According to DFT (PBE), L10 PtZn (space group P4/mmm) (-3.6% biaxial strain in the (001) plane, other dimensions held) (remark: without LO-TO splitting) has a maximum zone-center phonon frequency (no LO-TO splitting) of 230 cm⁻¹.
According to PET-MAD-S 1.6 (machine-learned potential), the vanadium niobium carbide VNbC$_{2}$ (space group P4/mmm, #123) has a G$_{VRH}$ of 153.0 GPa, a VRH Young's modulus of 381.9 GPa, an elastic stiffness coefficient c$_{11}$ of 447.3 GPa, an elastic stiffness coefficient c$_{12}$ of 216.4 GPa, an elastic stiffness coefficient c$_{13}$ of 92.33 GPa and an elastic stiffness coefficient c$_{33}$ of 579.9 GPa.
At the DFT (PBEsol) level, the yttrium scandium gallium nitride Y$_{6}$ScGaN$_{8}$ (space group C2/m, #12) (remark: doubtful: it includes the strain energy of another functional's geometry) shows an E$_{f}$ of -1.6 eV/atom.
At the r2SCAN meta-GGA level, Sn$_{4}$S$_{2}$SeTe (space group C2/m, #12) shows a volume per atom of 27 Å3/atom.
At the EAM (force field) level, the Co-Ni-Fe compound CoNi$_{2}$Fe$_{3}$ (space group P3m1, #156) shows a bulk modulus B of 150 GPa.
At the GW (G0W0@PBE) level, the indium aluminum phosphide In$_{2}$AlP$_{3}$ (space group P3m1, #156) shows a calculated E$_{g}$ (direct) of 1.898 eV.
According to DFT (PBE), Ir2PdNiSi4 (space group Pm) has an average distance from the Ir site to its 10 nearest neighbors of 2.622 angstrom.
According to DFT (PBEsol), Ga$_{8}$P$_{3}$As$_{3}$Sb$_{2}$ (space group Pm, #6) (remark: doubtful: the gap is so narrow that the bands may be crossed or inverted) has a calculated band gap E$_{g}$ of 0.1 eV.